Relaxed structures from a DFT study of Ge on As's site at the As core of the 90° Shockley partial in GaAs (F-43m)

They can include metastable forms and reference structures, such as a clean host or a free molecule. Learned potentials proposed many of the starting structures, and made any amorphous part.

The defect in the dipole's cell (As287Ga288Ge, charge -3), relaxed in r2SCAN:
576
Lattice="19.6274 -19.6999 0.0151 21.968 19.6999 -0.0305 0 0 16.0337" pbc="T T T"
Ga 22.717 -15.993 0.012
As 22.623 -13.535 0.01
Ga 17.995 -12.712 0.011
Ga 24.905 -12.67 0.004
As 10.979 -10.251 0.016
As 17.969 -10.249 0.011
As 24.881 -10.228 0.006
Ga 20.289 -9.431 0.012
As 20.328 -6.973 0.015
As 27.21 -6.976 0.008
Ga 29.519 -6.177 0.021
Ga 8.593 -6.115 0.016
Ga 15.702 -6.139 0.006
Ga 22.649 -6.144 0.015
As 8.501 -3.657 0.018
As 15.83 -3.683 0.003
As 22.777 -3.688 0.02
As 29.57 -3.729 0.014
Ga 3.809 -2.864 0.012
Ga 18.193 -2.869 0.015
Ga 25.108 -2.857 0.019
As 18.534 -0.425 0.018
Ga 1.111 0.416 0.022
Ga 20.865 0.413 0.017
As 35.442 2.816 -0.014
As 21.149 2.865 0.012
As 14.356 3.002 -0.002
Ga 30.597 3.62 0.045
Ga 16.641 3.75 0.009
Ga 23.49 3.694 0.014
Ga 37.742 3.701 -0.019
As 30.6 6.111 0.012
As 16.711 6.183 0.008
As 23.589 6.155 0.007
Ga 19.006 6.991 0.003
Ga 25.923 6.965 0.01
Ga 32.937 6.954 -0.011
As 12.131 9.419 -0.007
As 19.024 9.437 -0.001
As 25.949 9.432 0
Ga 14.44 10.186 0.008
Ga 21.322 10.264 -0.006
Ga 28.274 10.258 0.005
As 14.419 12.609 0.028
As 21.281 12.718 -0.016
As 28.246 12.725 -0.009
Ga 23.582 13.544 -0.015
As 23.475 15.999 -0.027
Ga 31.898 -3.022 0.134
As 3.454 -0.413 0.08
Ga 7.908 0.402 0.06
Ga 13.876 0.621 0.28
As 32.48 -0.63 0.546
Ga 11.636 0.615 1.311
As 34.724 -0.627 1.726
Ga 12.175 -6.049 1.944
As 12.237 -3.566 1.855
As 10.965 2.936 1.901
As 16.976 -16.82 2.007
Ga 19.276 -15.987 2.015
As 19.168 -13.532 2.013
As 26.045 -13.499 1.993
Ga 14.466 -12.746 2.012
Ga 21.473 -12.709 2.013
As 14.466 -10.26 2.008
As 21.444 -10.254 2.012
As 28.306 -10.246 1.996
Ga 30.613 -9.481 2.008
Ga 9.815 -9.392 2.026
Ga 16.799 -9.432 2.017
Ga 23.748 -9.417 2.014
As 30.601 -7.058 2.022
As 16.842 -6.963 2.024
As 23.784 -6.967 2.016
As 9.826 -6.896 2.015
Ga 19.181 -6.15 2.021
Ga 26.094 -6.141 2.014
As 5.024 -3.668 2.024
As 19.312 -3.691 2.029
As 26.21 -3.691 2.022
Ga 35.125 -3.04 1.97
Ga 21.658 -2.856 2.023
Ga 28.536 -2.886 2.045
Ga 14.681 -2.809 1.985
As 21.99 -0.411 2.018
As 28.857 -0.436 2.015
Ga 17.493 0.407 2.041
Ga 24.371 0.408 1.995
Ga 39.28 0.424 1.973
As 4.236 2.876 2.001
As 17.718 2.865 2.011
As 24.653 2.864 2.008
Ga 27.041 3.642 2.021
Ga 34.144 3.569 1.987
Ga 20.025 3.694 2.015
Ga 6.489 3.761 1.964
Ga 13.209 3.824 1.975
As 27.095 6.125 2.007
As 34.104 6.076 1.985
As 13.27 6.241 2.006
As 20.131 6.151 2.007
Ga 29.442 6.936 2.032
Ga 8.703 7.025 1.951
Ga 15.577 6.983 2.014
Ga 22.443 6.98 2.009
As 15.583 9.414 2.021
As 22.474 9.441 2
As 29.462 9.43 2.008
Ga 17.871 10.241 2.003
Ga 24.79 10.268 2.001
As 17.832 12.686 1.994
As 24.761 12.731 1.992
Ga 20.114 13.523 1.989
Ga 27.078 13.57 1.997
As 20.007 15.975 1.973
Ga 22.283 16.816 1.976
As 21.969 19.273 1.985
Ga 32.909 -6.334 2.063
As 32.901 -3.933 2.128
Ga 7.343 -2.788 2.064
As 15.201 -0.399 2.065
Ga 4.65 0.427 2.068
As 31.72 2.791 2.082
As 7.033 -0.334 2.206
Ga 31.202 0.375 2.317
As 11.749 -0.36 3.637
Ga 11.187 -2.749 3.915
As 38.088 -0.431 3.914
Ga 35.686 0.389 3.86
Ga 9.855 3.811 3.929
As 9.846 6.241 3.946
As 20.437 -16.822 4.018
Ga 22.727 -15.989 4.023
As 15.67 -13.55 4.012
As 22.62 -13.537 4.017
Ga 17.99 -12.722 4.015
Ga 24.911 -12.706 4.012
As 10.979 -10.265 4.022
As 17.97 -10.26 4.015
As 24.874 -10.26 4.015
Ga 13.299 -9.391 4.004
Ga 20.29 -9.437 4.016
Ga 27.169 -9.444 4.006
As 20.334 -6.98 4.018
As 27.175 -7.012 4.02
As 13.32 -6.899 3.984
Ga 29.474 -6.235 4.025
Ga 15.677 -6.11 4.024
Ga 22.652 -6.143 4.019
Ga 8.671 -6.001 4.025
As 36.236 -3.769 4.013
As 22.783 -3.692 4.02
As 15.773 -3.644 4.035
As 8.697 -3.492 4.031
Ga 3.783 -2.876 4.016
Ga 18.158 -2.852 4.026
Ga 25.11 -2.858 4.031
As 3.446 -0.42 4.019
As 25.431 -0.417 4.026
Ga 1.127 0.421 3.999
Ga 20.858 0.413 4.034
As 35.401 2.842 3.98
As 14.283 2.87 3.962
As 21.159 2.866 4.013
As 7.571 3.003 3.993
Ga 16.582 3.679 4.008
Ga 23.502 3.69 4.013
Ga 37.731 3.685 3.973
As 16.684 6.132 4.014
As 23.601 6.157 4.007
Ga 32.935 6.935 4
Ga 12.137 7.028 4.006
Ga 18.985 6.958 4.01
Ga 25.936 6.977 4.006
As 19.013 9.411 4.004
As 12.129 9.451 4.011
As 25.971 9.453 3.999
Ga 14.441 10.202 4.033
Ga 21.311 10.247 4.004
Ga 28.301 10.299 4.004
As 21.272 12.703 3.994
As 28.305 12.786 3.995
Ga 16.683 13.486 4.005
Ga 23.572 13.531 3.993
As 23.457 15.986 3.983
Ga 18.847 16.817 3.97
As 29.522 -3.824 4.051
Ga 31.805 -3.012 4.107
As 18.507 -0.41 4.084
Ga 27.81 0.336 4.113
Ga 14.047 0.396 4.052
As 28.166 2.811 4.051
Ga 30.577 3.58 4.107
As 30.599 6.083 4.055
As 14.419 12.623 4.059
Ga 8.072 0.615 4.292
As 31.419 -0.681 4.433
Ga 10.308 0.606 5.332
As 34.841 -0.474 5.941
Ga 39.244 0.411 5.933
As 10.939 2.928 5.909
As 16.951 -16.829 6.013
Ga 19.26 -16 6.019
As 19.158 -13.541 6.022
As 26.045 -13.496 6.029
Ga 14.492 -12.716 6.015
Ga 21.466 -12.718 6.023
As 21.435 -10.262 6.023
As 14.478 -10.242 6.004
As 28.311 -10.247 6.007
Ga 30.612 -9.458 6.029
Ga 9.814 -9.397 6.025
Ga 16.808 -9.429 6.017
Ga 23.738 -9.425 6.017
As 16.849 -6.968 6.013
As 23.769 -6.977 6.026
As 30.603 -7.034 6.036
As 9.825 -6.902 6.026
Ga 19.185 -6.155 6.019
Ga 26.077 -6.153 6.025
Ga 12.17 -6.053 6.008
As 5 -3.699 6.011
As 19.312 -3.701 6.016
As 26.18 -3.713 6.04
As 12.224 -3.565 6.007
Ga 21.653 -2.868 6.019
Ga 35.08 -2.934 6.006
Ga 7.305 -2.809 6.013
Ga 28.468 -2.828 6.025
As 21.965 -0.421 6.023
Ga 24.293 0.416 6.013
As 4.233 2.881 6.015
As 17.696 2.858 6.018
As 24.629 2.869 6.023
Ga 13.232 3.717 5.975
Ga 20.019 3.679 6.014
Ga 27.002 3.682 6.032
Ga 34.199 3.655 6.024
Ga 6.496 3.764 6.022
As 20.127 6.14 6.013
As 34.143 6.131 6.003
As 13.257 6.165 5.994
As 27.079 6.153 6.018
Ga 8.709 7.017 5.967
Ga 15.559 6.957 6.018
Ga 22.443 6.967 6.011
Ga 29.424 6.962 6.033
As 15.578 9.395 6.031
As 22.472 9.429 6.005
As 29.456 9.446 6.013
Ga 17.87 10.223 6.008
Ga 24.787 10.253 6.003
As 17.838 12.667 5.999
As 24.752 12.714 5.995
Ga 20.114 13.529 5.995
Ga 27.066 13.546 5.993
As 20.008 15.986 5.981
Ga 22.286 16.826 5.985
As 21.979 19.286 5.97
Ga 32.901 -6.266 6.075
As 32.868 -3.846 6.122
Ga 14.635 -2.782 6.062
As 28.973 -0.463 6.088
As 6.752 -0.399 6.095
Ga 4.473 0.417 6.055
Ga 17.314 0.414 6.081
As 31.884 2.774 6.112
As 14.919 -0.332 6.204
Ga 32.536 0.357 6.28
As 10.198 -0.384 7.639
Ga 10.812 -2.773 7.914
Ga 27.652 0.348 7.924
Ga 35.935 0.377 7.915
Ga 9.871 3.778 7.929
As 20.428 -16.825 8.025
Ga 22.717 -15.994 8.028
As 15.672 -13.536 8.024
As 22.622 -13.536 8.026
Ga 17.991 -12.714 8.028
Ga 24.903 -12.672 8.02
As 10.973 -10.261 8.032
As 17.963 -10.254 8.027
As 24.878 -10.231 8.022
Ga 13.305 -9.423 8.012
Ga 20.283 -9.436 8.027
Ga 27.182 -9.423 8.011
As 20.316 -6.981 8.031
As 27.201 -6.984 8.025
As 13.349 -6.946 7.991
Ga 22.633 -6.154 8.029
Ga 29.505 -6.182 8.039
Ga 8.594 -6.115 8.032
Ga 15.697 -6.143 8.021
As 36.231 -3.792 7.992
As 8.502 -3.657 8.033
As 15.825 -3.687 8.018
As 22.743 -3.703 8.035
As 29.54 -3.745 8.034
Ga 3.811 -2.864 8.027
Ga 18.187 -2.874 8.026
Ga 25.059 -2.864 8.027
As 18.52 -0.43 8.025
As 25.306 -0.422 8.049
As 38.238 -0.44 7.981
Ga 1.115 0.416 8.036
Ga 20.844 0.413 8.015
As 28.133 2.813 8.028
As 35.434 2.818 8.011
As 7.628 2.883 8.001
As 21.144 2.863 8.024
As 14.358 3 8.013
Ga 16.644 3.745 8.023
Ga 23.485 3.691 8.026
Ga 37.736 3.702 7.999
As 30.587 6.08 8.025
As 9.841 6.211 7.965
As 16.714 6.18 8.023
As 23.588 6.153 8.021
Ga 32.921 6.939 8.006
Ga 12.139 6.99 7.994
Ga 19.009 6.986 8.018
Ga 25.92 6.969 8.025
As 12.133 9.417 8.002
As 19.027 9.433 8.015
As 25.948 9.435 8.015
Ga 14.433 10.208 8.033
Ga 21.324 10.261 8.009
Ga 28.275 10.257 8.02
As 21.283 12.715 7.999
As 28.246 12.724 8.006
Ga 16.684 13.471 7.998
Ga 23.584 13.542 7.999
As 23.478 15.997 7.989
Ga 18.848 16.796 7.991
As 3.456 -0.413 8.095
Ga 7.909 0.402 8.076
Ga 30.546 3.572 8.068
As 14.406 12.638 8.062
Ga 31.844 -3.004 8.179
Ga 13.882 0.619 8.293
As 32.315 -0.607 8.601
Ga 11.64 0.614 9.325
As 34.648 -0.6 9.742
As 12.237 -3.567 9.871
As 10.967 2.935 9.916
As 16.978 -16.82 10.021
Ga 19.277 -15.987 10.03
As 19.167 -13.533 10.029
As 26.045 -13.502 10.008
Ga 14.457 -12.751 10.029
Ga 21.471 -12.713 10.029
As 14.46 -10.265 10.025
As 21.437 -10.259 10.028
As 28.306 -10.252 10.009
Ga 30.617 -9.495 10.019
Ga 9.813 -9.393 10.041
Ga 16.793 -9.437 10.033
Ga 23.74 -9.426 10.03
As 30.604 -7.077 10.025
As 16.833 -6.969 10.041
As 23.767 -6.978 10.03
As 9.826 -6.897 10.031
Ga 19.17 -6.157 10.038
Ga 26.075 -6.159 10.027
Ga 12.174 -6.051 9.96
As 5.027 -3.668 10.04
As 19.29 -3.699 10.048
As 26.163 -3.712 10.027
Ga 35.082 -3.006 9.994
Ga 21.628 -2.865 10.04
Ga 28.473 -2.903 10.042
Ga 14.681 -2.811 10.002
As 28.703 -0.45 9.967
Ga 24.216 0.426 10.037
Ga 39.297 0.426 9.988
As 4.236 2.874 10.017
As 17.718 2.861 10.028
As 24.623 2.869 10.036
Ga 34.121 3.56 10.006
Ga 20.025 3.689 10.032
Ga 27.012 3.667 10.036
Ga 6.489 3.759 9.979
Ga 13.211 3.822 9.991
As 20.133 6.147 10.024
As 27.082 6.142 10.032
As 34.093 6.069 10.003
As 13.27 6.24 10.021
Ga 29.437 6.93 10.042
Ga 8.703 7.02 9.966
Ga 15.578 6.981 10.027
Ga 22.444 6.979 10.025
As 15.585 9.413 10.033
As 22.476 9.44 10.016
As 29.461 9.426 10.023
Ga 17.873 10.239 10.019
Ga 24.79 10.269 10.017
As 17.835 12.684 10.011
As 24.763 12.731 10.008
Ga 20.118 13.52 10.005
Ga 27.08 13.57 10.013
As 20.014 15.971 9.99
Ga 22.289 16.814 9.992
As 21.98 19.272 10.001
Ga 32.891 -6.287 10.101
Ga 7.345 -2.789 10.08
As 15.202 -0.401 10.084
As 21.885 -0.414 10.057
Ga 4.653 0.426 10.083
Ga 17.494 0.404 10.059
As 31.692 2.761 10.099
As 32.843 -3.873 10.199
As 7.036 -0.334 10.222
Ga 30.995 0.368 10.431
As 11.75 -0.359 11.654
Ga 35.709 0.394 11.84
Ga 11.188 -2.748 11.932
As 38.106 -0.43 11.922
Ga 9.855 3.808 11.946
As 20.437 -16.824 12.033
Ga 22.726 -15.994 12.039
As 15.671 -13.547 12.027
As 22.616 -13.543 12.034
Ga 17.99 -12.722 12.031
Ga 24.907 -12.717 12.028
As 10.977 -10.263 12.039
As 17.968 -10.261 12.032
As 24.863 -10.274 12.03
Ga 27.159 -9.47 12.02
Ga 13.298 -9.39 12.021
Ga 20.287 -9.44 12.033
As 20.325 -6.984 12.035
As 27.154 -7.045 12.03
As 13.318 -6.899 12.001
Ga 29.462 -6.315 12.027
Ga 22.641 -6.151 12.034
Ga 15.674 -6.112 12.043
Ga 8.671 -6 12.042
As 29.461 -3.917 12.02
As 36.234 -3.761 12.012
As 22.757 -3.699 12.036
As 8.698 -3.491 12.048
Ga 3.787 -2.877 12.032
Ga 25.077 -2.871 12.032
As 3.452 -0.42 12.036
As 25.326 -0.421 12.027
Ga 1.135 0.421 12.013
Ga 27.655 0.361 11.983
As 35.406 2.846 11.989
As 14.283 2.869 11.98
As 21.149 2.868 12.041
As 7.571 3.002 12.01
Ga 16.583 3.675 12.025
Ga 23.488 3.7 12.036
Ga 37.734 3.689 11.985
As 16.686 6.128 12.027
As 9.846 6.238 11.963
As 23.596 6.165 12.03
Ga 32.932 6.937 12.016
Ga 12.138 7.024 12.023
Ga 18.986 6.955 12.026
Ga 25.93 6.99 12.029
As 12.13 9.447 12.027
As 19.015 9.407 12.019
As 25.969 9.462 12.021
Ga 14.442 10.198 12.042
Ga 21.313 10.245 12.02
Ga 28.302 10.3 12.019
As 21.276 12.701 12.01
As 28.306 12.787 12.011
Ga 16.685 13.493 12.016
Ga 23.574 13.53 12.009
As 23.462 15.985 11.998
Ga 18.849 16.818 11.98
As 15.768 -3.646 12.057
Ga 18.152 -2.855 12.052
As 18.483 -0.41 12.122
Ga 14.049 0.396 12.072
Ga 20.823 0.417 12.088
As 28.152 2.81 12.054
Ga 30.585 3.584 12.122
As 30.593 6.086 12.072
As 14.424 12.62 12.065
Ga 31.669 -2.988 12.191
Ga 8.071 0.614 12.31
Ge 31.186 -0.636 12.682
Ga 10.307 0.605 13.349
As 28.908 -0.603 13.827
As 34.833 -0.469 13.906
Ga 39.258 0.414 13.94
As 10.938 2.928 13.927
As 16.953 -16.827 14.025
Ga 19.261 -15.999 14.034
As 19.158 -13.541 14.038
As 26.043 -13.499 14.047
Ga 14.502 -12.704 14.031
Ga 21.465 -12.721 14.04
As 21.431 -10.265 14.04
As 28.31 -10.253 14.024
As 14.483 -10.233 14.022
Ga 30.613 -9.468 14.049
Ga 9.815 -9.394 14.042
Ga 16.813 -9.423 14.035
Ga 23.734 -9.435 14.033
As 16.853 -6.963 14.032
As 23.759 -6.988 14.04
As 9.825 -6.9 14.044
Ga 19.189 -6.152 14.039
Ga 26.067 -6.185 14.037
Ga 12.171 -6.052 14.026
As 5.001 -3.699 14.03
As 19.317 -3.698 14.04
As 26.14 -3.746 14.042
As 12.223 -3.565 14.026
Ga 28.443 -2.986 14.003
Ga 21.658 -2.864 14.047
Ga 35.073 -2.933 13.999
Ga 7.305 -2.809 14.031
As 4.231 2.88 14.032
As 17.693 2.86 14.041
As 24.628 2.875 14.043
Ga 13.23 3.718 13.993
Ga 20.015 3.683 14.039
Ga 26.999 3.681 14.032
Ga 34.224 3.68 14.034
Ga 6.495 3.762 14.039
As 20.124 6.144 14.034
As 13.256 6.166 14.013
As 27.081 6.153 14.036
As 34.155 6.151 14.017
Ga 8.709 7.012 13.985
Ga 15.56 6.951 14.03
Ga 22.439 6.972 14.033
Ga 29.424 6.969 14.048
As 15.581 9.386 14.038
As 22.471 9.432 14.026
As 29.455 9.451 14.03
Ga 17.871 10.221 14.02
Ga 24.786 10.257 14.025
As 17.841 12.666 14.008
As 24.752 12.717 14.015
Ga 20.117 13.528 14.009
Ga 27.067 13.546 14.01
As 20.013 15.984 13.988
Ga 22.29 16.825 13.999
As 21.988 19.286 13.983
As 30.606 -7.046 14.052
Ga 32.91 -6.289 14.082
As 32.869 -3.873 14.108
Ga 14.634 -2.782 14.084
As 6.752 -0.399 14.114
As 21.978 -0.418 14.06
Ga 4.473 0.417 14.074
Ga 17.305 0.417 14.115
Ga 24.31 0.424 14.057
As 31.916 2.816 14.135
As 14.913 -0.331 14.229
Ga 32.553 0.393 14.336
As 10.197 -0.384 15.657
Ga 10.811 -2.773 15.933
Ga 35.938 0.37 15.893
Ga 9.87 3.778 15.947
As 20.427 -16.824 16.043
As 15.677 -13.534 16.04
Ga 13.311 -9.416 16.031
Ga 27.186 -9.419 16.028
As 13.353 -6.941 16.009
As 36.241 -3.797 15.982
As 25.51 -0.418 16.002
As 38.245 -0.439 15.98
Ga 27.93 0.371 15.954
As 28.195 2.836 16.012
As 7.627 2.883 16.019
As 9.839 6.211 15.984
Ga 12.137 6.991 16.015
Ga 16.69 13.465 16.006
Ga 18.855 16.796 15.995
